Within DFT (PBEsol), potassium thallium oxide (KTlO) in C2/m (under uniaxial strain of -2.4% in the [010] direction) is found to have a d_max from Tl to its first coordination shell of 2.405 Å and a mean lateral strain ε_lat of 0.582 %.